First-principles data

| Compound | System | Method | Remark | Result |
|---|---|---|---|---|
| SiO2 (amorphous) | one Cl2 molecule | PBE0-D3(BJ) on r2SCAN+rVV10 geometries | not checked against measurements; a learned potential made the glass | activation energy for permeation, from the gas phase to the top of the easiest path through the glass (median of 5 cells) 1.27 eV; energy barrier for diffusion along the easiest path through the glass (highest point minus lowest-energy site, median of 5 supercells) 1.81 eV |
| amorphous SiO2 with one OH group to six Si (modelled as Si36O75H6) | one NH3 molecule, at one cell's bottleneck, in a ring of 10 Si and 10 O atoms, centred 2.37 Å from the nearest atom of the undisturbed glass, closest contact H to O 1.88 Å | PBE0-D3(BJ) on r2SCAN+rVV10 geometries | not checked against measurements; the glass is a bond-switching model; a lower path may be missing | activation energy for permeation, from the gas phase to the top of the easiest path through the glass 0.26 eV; energy barrier for diffusion along the easiest path through the glass (highest point minus lowest-energy site) 0.94 eV |
| Si4O5N2 (amorphous) | one NO molecule, at one cell's bottleneck, in a ring of 7 Si, 4 N and 3 O atoms, centred 1.99 Å from the nearest atom of the undisturbed glass, closest contact N to N 2.38 Å | r2SCAN+rVV10 | not checked against measurements; a learned potential made the glass; the search can miss sites where the gas takes an electron or reacts | activation energy for permeation, from the gas phase to the top of the easiest path through the glass 0.92 eV; energy barrier for diffusion along the easiest path through the glass (highest point minus lowest-energy site) 1.30 eV; zero-point contribution to the permeation barrier 0.06 eV |
| organosilicate glass (SiCOH) with two methyl groups to three Si (modelled as Si27C18O45H54) | one HCl molecule, at one cell's bottleneck, centred 1.82 Å from the nearest atom of the undisturbed glass, closest contact H to H 2.24 Å | r2SCAN+rVV10 | not checked against measurements; the glass is a bond-switching model; a lower path may be missing | activation energy for permeation, from the gas phase to the top of the easiest path through the glass 0.04 eV; energy barrier for diffusion along the easiest path through the glass (highest point minus lowest-energy site) 0.48 eV; zero-point contribution to the permeation barrier 0.04 eV |
| GeS2 (amorphous) | one Ar atom, at one cell's bottleneck, centred 2.48 Å from the nearest atom of the undisturbed glass, closest contact Ar to S 3.02 Å | r2SCAN+rVV10 | not checked against measurements; a learned potential made the glass; the top is approximate, as no saddle converged | activation energy for permeation, from the gas phase to the top of the easiest path through the glass 0.70 eV; energy barrier for diffusion along the easiest path through the glass (highest point minus lowest-energy site) 0.88 eV; zero-point contribution to the permeation barrier 0.02 eV |
| amorphous SiOₓ with x = 1.5 (modelled as Si44O66) | one H2 molecule, at one cell's bottleneck, in a ring of 6 Si and 6 O atoms, centred 2.23 Å from the nearest atom of the undisturbed glass, closest contact H to O 2.46 Å | PBE0-D3(BJ) on r2SCAN+rVV10 geometries | not checked against measurements; the glass is a bond-switching model | activation energy for permeation, from the gas phase to the top of the easiest path through the glass 0.28 eV; energy barrier for diffusion along the easiest path through the glass (highest point minus lowest-energy site) 0.45 eV |
| a-Si:H (10% H, H12Si108 cell) | one CH4 molecule, at one cell's bottleneck, in a ring of 11 Si atoms, centred 2.05 Å from the nearest atom of the undisturbed glass, closest contact H to Si 1.78 Å | rev-vdW-DF2 on r2SCAN+rVV10 geometries | not checked against measurements; a learned potential made the glass; bonds of the glass change; a lower path may be missing | activation energy for permeation, from the gas phase to the top of the easiest path through the glass 4.75 eV; energy barrier for diffusion along the easiest path through the glass (highest point minus lowest-energy site) 4.92 eV |
| AlN (amorphous) | one H2 molecule, at one cell's bottleneck, in a ring of 3 Al and 3 N atoms, centred 1.74 Å from the nearest atom of the undisturbed glass, closest contact H to N 1.70 Å | r2SCAN on r2SCAN+rVV10 geometries | not checked against measurements; a learned potential made the glass; for the intact gas, which may also react with the glass | activation energy for permeation, from the gas phase to the top of the easiest path through the glass 4.53 eV; energy barrier for diffusion along the easiest path through the glass (highest point minus lowest-energy site) 3.79 eV |